{"formula": "Fe20Ga3B6", "sg": "Fm-3m", "xc": "r2SCAN meta-GGA", "mass density [g/cm^3]": 7.48, "decomposition energy ΔEd (compound minus competing phases) [meV per atom]": 53, "cohesive energy (E_coh) [eV per atom]": 4.94, "DOS at the Fermi level [per eV per atom]": 0.44}
{"formula": "Mn3Fe7Ge6", "sg": "P-62m", "xc": "r2SCAN meta-GGA", "mass density [g/cm^3]": 7.76, "decomposition energy ΔEd (compound minus competing phases) [meV per atom]": 77, "cohesive energy (E_coh) [eV per atom]": 4.14, "DOS at the Fermi level [per eV per atom]": 0.54}
{"formula": "Hf5TlPbB8", "sg": "P3m1", "xc": "r2SCAN meta-GGA", "mass density [g/cm^3]": 11.98, "cohesive energy (E_coh) [eV per atom]": 6.58, "DOS at the Fermi level [per eV per atom]": 0.192}
{"formula": "Pd8Zn2Se", "sg": "P4/mmm", "xc": "r2SCAN meta-GGA", "mass density [g/cm^3]": 10.50, "decomposition energy ΔEd (compound minus competing phases) [meV per atom]": 24, "cohesive energy (E_coh) [eV per atom]": 3.80, "DOS at the Fermi level [per eV per atom]": 0.61}
{"formula": "Na3GaAs2", "sg": "Ibam", "xc": "r2SCAN meta-GGA", "mass density [g/cm^3]": 3.27, "decomposition energy ΔEd (compound minus competing phases) [meV per atom]": 0, "cohesive energy (E_coh) [eV per atom]": 2.54}
{"formula": "MgSnO2(OH)2", "sg": "C2/m", "xc": "r2SCAN meta-GGA", "mass density [g/cm^3]": 4.32, "decomposition energy ΔEd (compound minus competing phases) [meV per atom]": 23, "cohesive energy (E_coh) [eV per atom]": 4.49}
{"formula": "Ca3Hf5Zr2N10", "sg": "R-3m", "xc": "r2SCAN meta-GGA", "mass density [g/cm^3]": 8.88, "decomposition energy ΔEd (compound minus competing phases) [meV per atom]": -12, "cohesive energy (E_coh) [eV per atom]": 6.76, "DOS at the Fermi level [per eV per atom]": 0.08}
{"formula": "Te", "sg": "R-3m", "measured": "Te (metallic, P3121): density 6.25 g/cm³ (293 K)", "xc": "r2SCAN+D4", "mass density [g/cm^3]": 6.64, "DOS at the Fermi level [per eV per atom]": 0.541}
{"formula": "Ti4GeSi3", "sg": "P2_1/m", "xc": "r2SCAN meta-GGA", "mass density [g/cm^3]": 4.81, "decomposition energy ΔEd (compound minus competing phases) [meV per atom]": 14, "cohesive energy (E_coh) [eV per atom]": 5.33, "DOS at the Fermi level [per eV per atom]": 0.23}
{"formula": "MgB2C2", "sg": "P-31m", "xc": "DFT (PBEsol)", "mass density [g/cm^3]": 2.47, "decomposition energy ΔEd (compound minus competing phases) [meV per atom]": 60}
{"formula": "Ta3Ru12Ga10Ge", "sg": "Amm2", "xc": "r2SCAN meta-GGA", "mass density [g/cm^3]": 11.44, "decomposition energy ΔEd (compound minus competing phases) [meV per atom]": 22, "DOS at the Fermi level [per eV per atom]": 0.20}
{"formula": "NaIr5Zn2Al2As", "sg": "I4/mmm", "xc": "r2SCAN meta-GGA", "mass density [g/cm^3]": 12.46, "decomposition energy ΔEd (compound minus competing phases) [meV per atom]": 31, "cohesive energy (E_coh) [eV per atom]": 5.11, "DOS at the Fermi level [per eV per atom]": 0.34}
{"formula": "Ce4NiSb4", "sg": "P63/mmc", "xc": "r2SCAN meta-GGA", "mass density [g/cm^3]": 6.76, "decomposition energy ΔEd (compound minus competing phases) [meV per atom]": 27, "cohesive energy (E_coh) [eV per atom]": 4.64, "DOS at the Fermi level [per eV per atom]": 0.36}
{"formula": "Ga2GeSe2Br2", "sg": "R-3m", "xc": "r2SCAN+rVV10", "mass density [g/cm^3]": 4.77, "decomposition energy ΔEd (compound minus competing phases) [meV per atom]": 103, "cohesive energy (E_coh) [eV per atom]": 3.25}
{"formula": "Ag21Cd3Si7BO32", "sg": "R3", "xc": "r2SCAN meta-GGA", "mass density [g/cm^3]": 6.64, "DOS at the Fermi level [per eV per atom]": 0.34}
{"formula": "LiTaTeO6", "sg": "R3", "xc": "r2SCAN meta-GGA", "mass density [g/cm^3]": 6.71, "decomposition energy ΔEd (compound minus competing phases) [meV per atom]": -15, "cohesive energy (E_coh) [eV per atom]": 5.29}
{"formula": "NaCa3TaO6", "sg": "R-3c", "xc": "r2SCAN meta-GGA", "mass density [g/cm^3]": 4.89, "decomposition energy ΔEd (compound minus competing phases) [meV per atom]": 39, "cohesive energy (E_coh) [eV per atom]": 6.01}
{"formula": "Sn2Se3", "sg": "C2/m", "xc": "r2SCAN+rVV10", "mass density [g/cm^3]": 5.89, "decomposition energy ΔEd (compound minus competing phases) [meV per atom]": 50, "cohesive energy (E_coh) [eV per atom]": 3.41, "DOS at the Fermi level [per eV per atom]": 0.38}
{"formula": "MgAl2SnP4", "sg": "Pc", "xc": "r2SCAN meta-GGA", "mass density [g/cm^3]": 2.95, "decomposition energy ΔEd (compound minus competing phases) [meV per atom]": 11, "cohesive energy (E_coh) [eV per atom]": 3.78}
{"formula": "Be4PTe2I", "sg": "I-42m", "xc": "r2SCAN+rVV10", "mass density [g/cm^3]": 4.43, "decomposition energy ΔEd (compound minus competing phases) [meV per atom]": 61, "cohesive energy (E_coh) [eV per atom]": 3.59}
{"formula": "Li8PbHg4Sn3Te16", "sg": "P-4m2", "xc": "r2SCAN+rVV10", "mass density [g/cm^3]": 5.54, "decomposition energy ΔEd (compound minus competing phases) [meV per atom]": 38, "cohesive energy (E_coh) [eV per atom]": 2.70}
{"formula": "GaHfTe", "sg": "P4/nmm", "xc": "r2SCAN meta-GGA", "mass density [g/cm^3]": 9.70, "decomposition energy ΔEd (compound minus competing phases) [meV per atom]": 120, "cohesive energy (E_coh) [eV per atom]": 4.45, "DOS at the Fermi level [per eV per atom]": 0.43}
{"formula": "PtGa", "sg": "Pnma", "xc": "r2SCAN meta-GGA", "mass density [g/cm^3]": 13.17, "cohesive energy (E_coh) [eV per atom]": 4.97, "DOS at the Fermi level [per eV per atom]": 0.252}
{"formula": "FeCoP2", "sg": "P2_1/m", "xc": "r2SCAN meta-GGA", "mass density [g/cm^3]": 6.56, "decomposition energy ΔEd (compound minus competing phases) [meV per atom]": 5, "cohesive energy (E_coh) [eV per atom]": 4.52, "DOS at the Fermi level [per eV per atom]": 0.23}
{"formula": "calcite-type SrCO3", "measured": "SrCO3 (Pnma): density 3.7 g/cm³ (288 to 298 K)", "xc": "r2SCAN+U", "mass density [g/cm^3]": 3.40, "decomposition energy ΔEd (compound minus competing phases) [meV per atom]": 53}
{"formula": "La3Ga3Al2O12", "sg": "Ia-3d", "xc": "r2SCAN meta-GGA", "mass density [g/cm^3]": 5.88, "decomposition energy ΔEd (compound minus competing phases) [meV per atom]": 28, "cohesive energy (E_coh) [eV per atom]": 6.12}
{"formula": "TiTe2", "sg": "P-3c1", "measured": "TiTe2 (P-3m1): cohesive energy 3.84 eV per atom (heats of formation); TiTe2 (hexagonal, P-3m1): density 6.34 g/cm³", "xc": "r2SCAN+rVV10", "mass density [g/cm^3]": 5.79, "decomposition energy ΔEd (compound minus competing phases) [meV per atom]": 24, "cohesive energy (E_coh) [eV per atom]": 4.12, "DOS at the Fermi level [per eV per atom]": 0.46}
{"formula": "CuAl3PN5", "sg": "C222_1", "xc": "r2SCAN+rVV10", "mass density [g/cm^3]": 4.08, "decomposition energy ΔEd (compound minus competing phases) [meV per atom]": 24, "cohesive energy (E_coh) [eV per atom]": 5.45}
{"formula": "Ca5La4Ge10", "sg": "Amm2", "xc": "r2SCAN meta-GGA", "mass density [g/cm^3]": 5.11, "decomposition energy ΔEd (compound minus competing phases) [meV per atom]": 43, "cohesive energy (E_coh) [eV per atom]": 4.21, "DOS at the Fermi level [per eV per atom]": 0.45}
{"formula": "CuZn23O24", "sg": "Cmmm", "xc": "r2SCANh", "mass density [g/cm^3]": 7.01, "decomposition energy ΔEd (compound minus competing phases) [meV per atom]": 105}
{"formula": "KLaZr7O16", "sg": "R3", "xc": "r2SCAN meta-GGA", "mass density [g/cm^3]": 5.57, "decomposition energy ΔEd (compound minus competing phases) [meV per atom]": 8, "cohesive energy (E_coh) [eV per atom]": 7.23}
{"formula": "Zr3GeO8", "sg": "P-43m", "xc": "r2SCAN meta-GGA", "mass density [g/cm^3]": 6.05, "decomposition energy ΔEd (compound minus competing phases) [meV per atom]": -3, "cohesive energy (E_coh) [eV per atom]": 6.89}